compound; system; functional; remark; E_mix (reference: SrFI and BaFI sheets of the same type) [meV per atom]
SrBaF2I2; nanosheet; r2SCAN meta-GGA; doubtful: the cell and its end members may not have kept one structure; 9.908